r²SCAN run on calcium molybdate (CaMoO4) (space group I41/amd), same cell size and shape as CaCrO4 (remark: doubtful) finished: reciprocal of the direction-averaged inverse hole effective mass = 2.561 m0
GGA-PBE run on zinc-blende cadmium telluride, ε_[111] = -1%, uniaxial finished: reciprocal of the direction-averaged inverse hole effective mass = 0.159 m0 [experiment: unstrained CdTe (F-43m): hole mass = 0.72 m_e]
WC run on rock-salt strontia (space group Fm-3m) finished: reciprocal of the direction-averaged inverse hole effective mass = 0.825 m0
GGA-PBEsol run on w-BN (space group P63mc), -0.8% biaxial strain in the (11-20) plane finished: reciprocal of the direction-averaged inverse hole effective mass = 0.691 m0, VRH shear modulus G = 398.2 GPa, isotropic Young's modulus in the Voigt–Reuss–Hill (VRH) scheme = 900.3 GPa, E_strained − E_unstrained = 2.524 meV per atom, average of the two in-plane principal stresses (tension taken as positive) = -8.508 GPa [experiment: unstrained BN (cubic (c-BN), F-43m): shear modulus = 405 GPa; unstrained BN (hexagonal, P63/mmc): Young's modulus = 85.5 GPa (ceramic, 298 K, hot-pressed, parallel to pressing direction)]
WC run on hexagonal Li3P (space group P63/mmc), +1% biaxial strain in the (11-20) plane finished: reciprocal of the direction-averaged inverse hole effective mass = 0.611 m0
r²SCAN run on boron subphosphide (B6P) (space group R-3m), biaxial ε_∥ = +2.4%, (0001) plane (remark: doubtful: the k-points may have missed a band edge, or a crossing of bands) finished: reciprocal of the direction-averaged inverse hole effective mass = 0.650 m0
revPBE run on Li4SeS (space group R-3m), 1 + 1 superlattice finished: reciprocal of the direction-averaged inverse hole effective mass = 0.649 m0
PBE+D3(BJ) run on ordered In0.5Al0.5P (space group P-4m2) finished: reciprocal of the direction-averaged inverse hole effective mass = 0.262 m0